r2SCAN meta-GGA predicts that B<sub>16</sub>Ni<sub>40</sub>P [#1] (spin-paired calculation) has a volume of 9.1 Å³/atom.